DFT results

## InTaO4 [I41/a]
MACE-MPA-0+D3(BJ) (machine-learned potential) results
wavenumber of the lowest-lying optical phonon at the Brillouin zone centre (negative if imaginary): -43.80 cm-1

## Sb$_4$AlNAs$_4$ [I-4], on the lattice of Sb4GaNAs4
DFT-PBEsol results
wavenumber of the lowest-lying optical phonon at the Brillouin zone centre (negative if imaginary): 49.72 cm-1

## SiGe [R-3m]
GFN1-xTB (tight binding) results
wavenumber of the lowest-lying optical phonon at the Brillouin zone centre (negative if imaginary): 48.73 cm-1

## Cd$_4$Zn$_2$Se$_2$Te$_3$S [P1], -1% biaxial strain in the (100) plane
MACE-MPA-0 (machine-learned potential) results
wavenumber of the lowest-lying optical phonon at the Brillouin zone centre (negative if imaginary): 36.63 cm-1